Formula & Symmetry & Theory & Magnetic moment per atom [μB per atom] \\
\hline
SnGe & P6$_3$mc, No. 186 & HSE06+D3 & 0.0 \\